compound, system, method, remark, "shortest Cr–Al bond length, q = -1 [Å]"
aluminum antimonide (AlSb), chromium at an interstitial site (Crᵢ), HSE06, the guest may have taken a host atom's site, 2.56